{"formula": "defect complex of an oxygen vacancy and an added nitrogen atom near the a-SiO2/a-InGaZnO4 heterointerface (model 2)", "case": "0.5 Å from interface 2 on the amorphous SiO2 side", "xc": "HISS", "remark": "one site in one model; includes a wider rearrangement of the stack; the same calculation in HSE06 missed its lab check", "trap energy E_T − E_V for the +3/+2 transition, with respect to the a-InGaZnO4 valence band [eV]": 1.64}